Calculated properties

BaGe (space group Cmcm)
functional: r2SCAN
ħω_ph at 50% of cumulative ρ(77 K): 11 meV

Sb2S3 (space group R-3m), holes
functional: r2SCAN + spin-orbit coupling
remark: The undoped crystal's own electrons and holes change the coefficient by 10 μV/K or more up to 10¹⁸ per cm³ at 600 K and up to 10¹⁹ at 900 K, and the second set's often at heavier doping and lower temperature too. Those values hang on the gap, and on giving electrons and holes the same relaxation time. r2SCAN usually makes a gap too narrow. HSE06 gives these bands a gap of 0.70 eV
S (300 K, doping 1e+18 cm⁻³): 518 uV/K
S (300 K, doping 1e+19 cm⁻³): 331 uV/K
S (300 K, doping 1e+20 cm⁻³): 182 uV/K
S (300 K, doping 1e+21 cm⁻³): 71 uV/K

V2BaK4S8 (space group Ibam)
functional: r2SCAN+rVV10
remark: without LO-TO splitting
highest-frequency Γ mode without LO–TO splitting: 520 cm⁻¹

CrRhGeO6 (space group P42nm), at 300 K
functional: r2SCAN+U
median mean free path (MFP) of heat-conducting phonons: 120 nm
median speed of heat-carrying phonons: 4.3 km/s
median τ_ph (heat carriers): 20 ps

PdB2S4O16 (space group P-1)
functional: r2SCAN and r2SCAN+rVV10
maximum polar-mode LO frequency ω_LO: 1418 cm⁻¹

NdKTe2 (space group R-3m), negative charge carriers (e⁻)
functional: HSE06
peak thermoelectric power factor per relaxation time at 300 K: 13 ×10¹⁰ W/(m K² s)
peak thermoelectric power factor per relaxation time at 600 K: 35 ×10¹⁰ W/(m K² s)
peak thermoelectric power factor per relaxation time at 900 K: 62 ×10¹⁰ W/(m K² s)

alpha-KB3H8
functional: r2SCAN
remark: without LO-TO splitting
highest-frequency Γ mode without LO–TO splitting: 2546 cm⁻¹

CaNiSi2O6 (space group C2/c), at 600 K
functional: r2SCAN+U
lattice thermal conductivity (k_L): 4.2 W/(m K)
isotopically pure lattice thermal conductivity: 4.2 W/(m K)
lattice thermal conductivity including grain-boundary scattering (100 nm grains): 3.6 W/(m K)
lattice thermal diffusivity α_L: 1.3 mm²/s
constant-volume heat capacity: 3.33 MJ/(m³ K)
specific-heat-weighted anharmonic phonon linewidth in percent of frequency: 2.9

NaCl-type LuN, negative charge carriers (e⁻)
functional: r2SCAN + spin-orbit coupling
remark: The undoped crystal's own electrons and holes change the coefficient by 10 μV/K or more up to 10¹⁸ per cm³ at 300 K, up to 10¹⁹ at 600 K and up to 10²⁰ at 900 K, and the second set's often at heavier doping and lower temperature too. Those values hang on the gap, and on giving electrons and holes the same relaxation time. r2SCAN usually makes a gap too narrow
S (900 K, doping 1e+18 cm⁻³): -91 uV/K
S (900 K, doping 1e+19 cm⁻³): -116 uV/K
S (900 K, doping 1e+20 cm⁻³): -156 uV/K

IrCrF6 (space group R-3)
functional: r2SCAN+U and HSE06
optical permittivity ε_opt: 3.02
ionic contribution to the dielectric constant: 1.93
refractive index (RI): 1.74
double refraction: 0.045
reflectivity below the band gap: 0.072
electronic polarizability volume: 9.07 Å³ per formula unit

C26H32N4O8Zn (space group P-1), holes
functional: r2SCAN + spin-orbit coupling
remark: The holes are so heavy that they may hop rather than move in bands, which the calculation assumes
peak thermoelectric power factor per relaxation time at 300 K: 1.4 ×10¹⁰ W/(m K² s)
peak thermoelectric power factor per relaxation time at 600 K: 0.77 ×10¹⁰ W/(m K² s)
peak thermoelectric power factor per relaxation time at 900 K: 0.52 ×10¹⁰ W/(m K² s)

Rb2C2O4 (space group Pbam)
functional: r2SCAN
average on-site force constant of Rb: 40 N/m
average on-site force constant of C: 833 N/m
average on-site force constant of O: 396 N/m

wurtzite InP (space group P6_3mc)
functional: HSE06 + spin-orbit coupling
Seebeck coefficient S_a of the undoped material at 900 K: -581 uV/K
c-axis Seebeck coefficient α_c (undoped, T = 900 K): -669 uV/K

Ba6Te2Se3S (space group C2/m), T = 300 K
functional: r2SCAN+rVV10
lattice thermal conductivity along the a axis within a single 100 nm grain: 1.8 W/(m K)
b-axis lattice thermal conductivity of a single 100 nm grain: 2.2 W/(m K)
grain-interior phonon thermal conductivity parallel to c at 100 nm grain size: 2.1 W/(m K)

Ni(H2PO4)2·2H2O (space group P2_1/c)
functional: r2SCAN+U+rVV10
specific isochoric heat capacity c_v at T = 298 K: 0.881 kJ/(kg K)

Mg2Ni2Ta2O9 (space group P-3c1)
functional: r2SCAN+U
ω_max: 811 cm⁻¹
average phonon frequency ⟨ω⟩: 375 cm⁻¹
Debye temp. (from avg. phonon frequency): 719 K
largest phonon DOS gap: 8 cm⁻¹
vibrational zero-point energy: 69.7 meV per atom
specific isochoric heat capacity c_v at T = 298 K: 0.418 kJ/(kg K)